Calculated properties

At the TM level, a Cd-on-Ag substitution in AgPd3Ti2 (P4mm, no. 99) (on 1 of 4 sublattice sites) (remark: doubtful: it includes the strain energy of another functional's geometry) shows a substitution energy of -0.2 eV.